zirconium nitride (ZrN) (Fm-3m, no. 225), substitutional V on the Zr site at the coherent (111) twin boundary with the mirror plane on the cation layer
functional: r2SCAN meta-GGA
Q_Bader(V), site nearest the fault plane: 1.27 e
nearest-neighbour distance of V at the site closest to the fault plane: 2.301 Å
net atomic charge of V from Bader analysis, far from the fault: 1.44 e
d_NN(V) far from the fault: 2.257 Å
relaxation volume far from the fault: -4.1 Å3

V atom inserted into amorphous Ni50Ta50, seeded in the largest open-volume sites and relaxed, site-averaged
functional: r2SCAN meta-GGA
remark: a learned potential made the glass
Bader charge of V at the transition state of the easiest hop: 0.45 e
volume assigned to vanadium by Bader partitioning at the transition state of the lowest-activation-energy hop: 11.7 Å3
magnetic moment of V at the easiest hop's saddle: 0.5 Bohr magnetons
closest-atom distance from V at the transition state of the lowest-barrier diffusion hop: 2.35 Å

tantalum nitride (TaN) (P-6m2, no. 187), vanadium-on-Ta substitution
functional: r2SCAN meta-GGA
q_Bader(V): 1.26 e
V magnetic moment: 0 Bohr magnetons
defect relaxation volume: -3.9 Å3
minimum V-N distance: 2.21 Å
minimum V-Ta distance: 2.85 Å